Simulation summary

optB88-vdW//rev-vdW-DF2 run on NO adsorbed on Al/Ru-terminated RuAl(110) (remark: the same calculation in rev-vdW-DF2 missed its lab check) finished: chemisorption or physisorption energy (negative if bound) = -2.78 eV, ΔE_f (vs. NH₃(g), H₂O(g), H₂(g)) = 1.32 eV
r2SCAN+rVV10//rev-vdW-DF2 run on I atom adsorbed on Ru(0001) at a CO precoverage of 9.8 nm⁻², in-plane cell area 1.02 nm² (remark: the same calculation in rev-vdW-DF2 missed its lab check on clean surfaces) finished: chemisorption or physisorption energy (negative if bound) = -3.13 eV, ΔE_ads relative to the clean surface (positive = weaker adsorption) = 0.77 eV
ωB97M-V//r2SCAN+rVV10 run on SiH3(NMe2) adsorbed on amorphous Si3N4 with 4.3 F and 4.3 NH per nm², intact molecule, surface coverage 0.86 nm^-2 (remark: not checked against measurements; one small patch, and a learned potential made the glass; the surface is metastable, as it has a lower form) finished: E_slab+ads − E_slab − E_ads,free = -0.71 eV
r2SCAN+rVV10 run on Ta(NtBu)(NEt2)3 adsorbed on fluorinated bixbyite In2O3(111), with 3.4 bridging F per nm², coverage 0.56 per nm², intact (remark: not checked against measurements; a bond of the surface opens) finished: E_slab+ads − E_slab − E_ads,free = -1.83 eV
optB88-vdW//rev-vdW-DF2 run on NbCl5 adsorbed on Si-terminated NbSi2(10-12) precovered with 3.3 N(CH3)2 per nm², 1.53 nm² cell (remark: the same calculation in rev-vdW-DF2 missed its lab check on clean surfaces; the layer rearranges into a higher form than its reference, and a lower one may exist; the search may have missed a lower arrangement of the layer) finished: chemisorption or physisorption energy (negative if bound) = -1.52 eV
rev-vdW-DF2 run on AlH(CH₃)₂ on Al/Rh-terminated RhAl(110) with 7.9 preadsorbed CH₃ per nm², in-plane cell area 1.01 nm² (remark: this method missed its lab check on clean surfaces) finished: chemisorption or physisorption energy (negative if bound) = -0.50 eV
ωB97M-V//r2SCAN+rVV10 run on CO adsorbed on the α-quartz SiO₂(0001) surface bearing 9.7 F atoms per nm², intact molecule, surface coverage 0.70 nm^-2 (remark: not checked against measurements) finished: E_slab+ads − E_slab − E_ads,free = -0.14 eV
optB88-vdW//rev-vdW-DF2 run on Ni(dmap)2 adsorbed on Al/Ni-terminated NiAl(110) precovered with 21.9 Ni per nm², 1.64 nm² cell, dmap: 1-dimethylamino-2-propoxide (remark: the same calculation in rev-vdW-DF2 missed its lab check on clean surfaces) finished: chemisorption or physisorption energy (negative if bound) = -3.03 eV
RPBE-D3//r2SCAN+rVV10 run on octafluorocyclobutane adsorbed on Ge(100)-(2×1), with one H on each dimer atom, intact molecule, surface coverage 0.78 nm^-2 (remark: not checked against measurements) finished: E_slab+ads − E_slab − E_ads,free = -0.16 eV